Computed values

In6CN2 [C2/m] / DFT (PBEsol) / N(E) within ~0.2 eV of E_F: 0.233 states/eV per atom
Fe₂CoGe [F-43m], -1% [001] uniaxial strain / DFT (PBEsol) / N(E) within ~0.2 eV of E_F: 0.517 states/eV per atom / ⟨v_F⟩: 3.571 10⁵ m/s / spin polarization around the Fermi energy: 19.58 % / highest spin moment of any atom: 2.670 μ_B / strain-induced change in total energy: 0.465 meV per atom / tension-positive uniaxial stress: -1.212 GPa
Hf₂CN [C2/m], pressurized to 1.5 GPa / WC / N(E) within ~0.2 eV of E_F: 0.227 states/eV per atom
MoIr₃Co₂ [C2/m] / DFT-LDA / N(E) within ~0.2 eV of E_F: 1.173 states/eV per atom / spin polarization around the Fermi energy: -12.66 % / highest spin moment of any atom: 0.697 μ_B
Ba₅AuZn₄ [P4/mmm] / r2SCAN meta-GGA / N(E) within ~0.2 eV of E_F: 0.861 states/eV per atom
Zr₂Ti₄GeAs₂ [Amm2], pressurized to 4.5 GPa / DFT (PBEsol) / N(E) within ~0.2 eV of E_F: 0.585 states/eV per atom
CaRhCl₆ [R-3] / r2SCAN meta-GGA / N(E) within ~0.2 eV of E_F: 0.805 states/eV per atom
TaP [Cmcm], -2% biaxial strain in the (001) plane / DFT-LDA / N(E) within ~0.2 eV of E_F: 0.398 states/eV per atom / ⟨v_F⟩: 4.632 10⁵ m/s / strain-induced change in total energy: 19.47 meV per atom / ⟨σ_∥⟩ (tension positive): -11.29 GPa